Calculated properties

InGaZnO₄ in the amorphous phase, O atom (bonded to 2 In and 1 Ga; 2.86 Å from the defect) at an O vacancy holding one H (charge +1; as H on metal; the missing O was bonded to 2 Ga and 1 Zn; nearest metals Ga at 1.8 Å, Zn at 2.0 Å, Ga at 2.8 Å, In at 2.9 Å and In at 3.4 Å) / r²SCAN (remark: such values missed their lab check; a learned potential made the glass; includes a lasting rearrangement of the glass) / C_Q(¹⁷O) 5.21 MHz / η_Q 0.34
amorphous indium-gallium oxide (1:1 In:Ga), O atom (bonded to 1 In and 2 Ga at 1.84 to 2.08 Å), undefected host, quenched structure no. 4 / r2SCAN with semicore states (remark: such values missed their lab check; a learned potential made the glass) / C_Q(¹⁷O) 5.55 MHz
amorphous indium-zinc oxide (1:3 In:Zn), O atom (bonded to 1 In and 3 Zn; 3.52 Å from the defect) at an O vacancy holding one H (charge -1; as H on metal; the missing O was bonded to 1 In and 3 Zn; nearest metals In at 1.4 Å, Zn at 1.8 Å, Zn at 2.1 Å, Zn at 2.7 Å and Zn at 3.3 Å) / LAK on r2SCAN geometries (remark: such values missed their lab check; a learned potential made the glass; it may ionize in a larger cell; metals trap two of the electrons, and in HSE06 such forms are almost never as stable as charge +1; the sign means little, as η is near 1) / C_Q(¹⁷O) -2.12 MHz
amorphous phase of In-Ga-Zn-O with 3:1:2 cation stoichiometry, O atom (bonded to 2 In and 1 Ga; 2.86 Å from the defect) at an O vacancy holding one H (charge +1; as H on metal; the missing O was bonded to 3 In and 1 Zn; nearest metals Zn at 2.0 Å, In at 2.2 Å, In at 2.5 Å, In at 2.5 Å and In at 3.6 Å) / LAK on r2SCAN geometries (remark: such values missed their lab check; a learned potential made the glass) / C_Q(¹⁷O) 5.06 MHz
amorphous phase of In-Ga-Zn-O with 5:1:6 cation stoichiometry, O atom (bonded to 3 In and 1 Zn; 3.64 Å from the defect) at interstitial H (charge +1; as a hydroxyl; nearest metals Zn at 2.4 Å, Zn at 2.6 Å, In at 2.7 Å, In at 2.9 Å and Zn at 3.0 Å) / HSE06 on r2SCAN geometries (remark: such values missed their lab check; a learned potential made the glass) / C_Q(¹⁷O) -2.14 MHz
amorphous indium-gallium oxide (3:1 In:Ga), O atom (bonded to 2 In and 1 Ga; 3.19 Å from the defect) (the lower in coupling of 2 such) at an O vacancy (charge 0; the missing O was bonded to 3 In and 1 Ga; nearest metals In at 1.9 Å, In at 2.2 Å, In at 2.5 Å, Ga at 3.1 Å and Ga at 3.5 Å) / HSE06 on r2SCAN geometries (remark: such values missed their lab check; a learned potential made the glass; it may ionize in a larger cell; includes a lasting rearrangement of the glass) / C_Q(¹⁷O) 4.89 MHz
amorphous phase of In-Ga-Zn-O with 1:1:2 cation stoichiometry, O atom (bonded to 1 In, 1 Ga and 2 Zn at 1.90 to 2.30 Å), undefected host, quenched structure no. 6 / r²SCAN (remark: such values missed their lab check; a learned potential made the glass) / C_Q(¹⁷O) 4.06 MHz / η_Q 0.60
amorphous In-Ga-Zn oxide (In:Ga:Zn = 1:2:1), O atom (bonded to 1 Ga and 2 Zn at 1.85 to 1.97 Å), defect-free, quenched sample 3 / LAK on r2SCAN geometries (remark: such values missed their lab check; a learned potential made the glass) / C_Q(¹⁷O) 4.82 MHz